Computed values

[DFT (PBEsol)] SrSe2 (space group Pnma): mass per unit volume = 4.791 g/cc, unit-cell edge length a = 11.61 angstrom, lattice parameter b = 5.717 angstrom
[r2SCAN meta-GGA] CrVMoN3 (space group P3m1): magnetization M = 0.60 μ_B/atom
[DFT (PBEsol)] SnSiS2Se2, sheet (remark: without LO-TO splitting): highest phonon wavenumber at q = 0 (without LO–TO splitting) = 448 cm-1
[DFT (PBEsol)] BiSeO (space group I4/mmm): softest optical mode frequency at q = 0 (negative if unstable) = 52.63 cm-1
[HSE06 hybrid DFT] LaAuAg (space group I4mm), lattice parameters set to HfAuAg values: electronic density of states near the Fermi level (within about 0.2 eV) = 0.323 states/eV per atom, average v_F = 8.203 10⁵ m/s
[DFT (PBEsol)] Cu2CrGeSe4 (space group I-42m), +3% biaxial strain in the (001) plane: calculated band gap = 0.00 eV
[DFT (PBEsol)] CaEu2Al6Ge6 (space group P-31m): cell volume per atom = 21.3 Å³ per atom
[HSE06 hybrid DFT] Ga4Al3N7 (space group R3m): calculated band gap = 3.09 eV
[DFT (PBEsol)] WAlO4 (space group Cmmm): enthalpy of formation = -2.55 eV per atom
[HSE06+BSE] YAB (YAl3B4O12), pressure: 4 GPa: binding energy E_b of the lowest-energy direct exciton = 1.385 eV, energy of the first bright exciton = 6.457 eV, index of refraction n at a wavelength of 589 nm accounting for electron-hole attraction = 1.820 [measured: YAl3B4O12 (R32) at ambient pressure: refractive index 1.7553 (at 1064 nm, in the basal plane)]
[r²SCAN+rVV10] NbReS3Se (space group P3m1): electronic density of states near the Fermi level (within about 0.2 eV) = 0.632 states/eV per atom, spin polarisation near the Fermi level = 38.97 %, maximum local spin moment = 0.638 μ_B
[DFT (PBEsol)] TiRuIr2Si5 (space group P3m1): enthalpy of formation = -0.56 eV per atom
[MACE-MPA-0 (machine-learned potential)] ordered In2.5Ga0.5Te4 (space group I-4): enthalpy of formation = -0.29 eV per atom
[OFR2] Pb5Se6 (space group C2/m): electronic density of states near the Fermi level (within about 0.4 eV) = 0.597 states/eV per atom
[DFT (PBEsol)] Ba2CoLiN (space group P4/mmm), lattice parameters set to Ba2CoAgN values: θ_D from the mean sound velocity = 271.2 K
[DFT-LDA] bromoform (CHBr3) (space group P6_3), pressure: 2 GPa: calculated band gap = 3.07 eV